Calculated properties

At the rev-vdW-DF2 level, Ge in place of one Mo atom 4.6 Å below the Mo/Si-terminated tetragonal MoSi2(110) surface shows a signed vertical distance of Ge above the clean slab's top atoms of -4.06 angstrom, an off-site displacement of Ge of 0.50 angstrom, a Ge–Si nearest-neighbour distance of 2.55 angstrom, a Ge–Mo nearest-neighbour distance of 2.86 angstrom, a Bader charge on Ge of -0.10 e and a greatest distance moved by a host atom of 0.35 angstrom. According to rev-vdW-DF2, substitutional Ge at the Nb site 3.3 Å below the Si-terminated NbSi2(10-12) surface (remark: metastable, as a structure with a displaced host atom lies lower) has a signed vertical distance of Ge above the clean slab's top atoms of -3.17 angstrom, an off-site displacement of Ge of 0.66 angstrom, a Ge–Si nearest-neighbour distance of 2.50 angstrom, a Ge–Nb nearest-neighbour distance of 2.83 angstrom, a Bader charge on Ge of -0.22 e and a greatest distance moved by a host atom of 0.34 angstrom.